First-principles data

According to r2SCANh, KHI2 (space group Pmn21) has a static dielectric constant of 6.3.